Calculations on a ferroelectric o-phase (Pca21) Hf0.5Zr0.5O2 (001) layer between two grounded Mo (110) contacts (8 cation planes thick, ordered alloy, bcc Mo strained to fit the film, abrupt single-domain model, polarization counted from cubic fluorite, with Mg in place of all the outermost cations and 1 O removed for each outermost cation at its top interface, polarized away from the top interface, at the interface that the polarization points toward) with r²SCAN+rVV10 (remark: not checked against measurements; the film became distorted at an interface; the film reconstructed here) yield an areal density of contacts from the film's Zr to the electrode's Mo of 13.9 per nm², a shortest length of contacts from the film's Zr to the electrode's Mo of 2.82 Å and a mean length of contacts from the film's Zr to the electrode's Mo of 3.21 Å.